| Formula | System | Theory | Remark | Result |
|---|---|---|---|---|
| tetragonal (P42/nmc) Hf0.5Zr0.5O2 with Mg on 3.12% of the cation sites and W on 3.12% of the cation sites | stress-free, one quasi-random Hf15Zr15MgWO64 cell | r²SCAN+rVV10 | - | mean bond length around Mg 2.136 Å; mean bond length around Zr 2.148 Å |
| (Li_Mg)_2(F_O)_2 in rock-salt MgO, 16-f.u. cell | lowest arrangement found, stress-free, space group Fmmm | r²SCAN+rVV10 | not checked against measurements | mean bond distance around Mg 2.085 Å; length of the shortest bond to any magnesium atom 2.011 Å; effective CN of Mg atoms 6; maximum magnesium offset with respect to its site in the ideal structure 0.07 Å; mean bond distance around Li 2.079 Å; length of the shortest bond to any lithium atom 1.980 Å |
| Mg/Sb co-substituted anatase TiO₂ with 2 Mg and 4 Sb on the Ti sublattice per 12 f.u. | lowest in energy of the arrangements tried, relaxed to σij = 0, P1̄ space group | r²SCAN+rVV10 | not checked against measurements | mean bond distance around Mg 2.049 Å; length of the shortest bond to any magnesium atom 1.988 Å; effective CN of Mg atoms 5.9; maximum magnesium offset with respect to its site in the ideal structure 0.05 Å; mean bond distance around Ti 1.947 Å; length of the shortest bond to any titanium atom 1.824 Å |